Li-doped CuInS2 (10^19 cm⁻³) grown at 950 °C with an anion share of 1 and a Cu share of 1 by VASP (PBEsol with hybrid band edges) (remark: a lower limit) → log10 of the solubility per cm³ 21.50
CuBr with Li impurities at 10^15 cm⁻³, grown at 280 °C under conditions corresponding to 1 on a scale from anion-poor (0) to anion-rich (1) by VASP (PBEsol with hybrid band edges) (remark: a lower limit) → log10 of the solubility per cm³ 21.50
Cu2O with Li impurities at 10^16.6 cm⁻³, grown at 750 °C under conditions corresponding to 0.8 on a scale from anion-poor (0) to anion-rich (1) by HSE06 defect energies with PBEsol corrections (remark: a lower limit) → log10 of the solubility per cm³ 21.50
CuGaO2, doped with 10^20.65 cm⁻³ Mg, grown at 1100 °C with anion share 0.65 and copper share 1 by our DFT code (r²SCAN) (remark: a lower limit) → log10 of the solubility per cm³ 21.50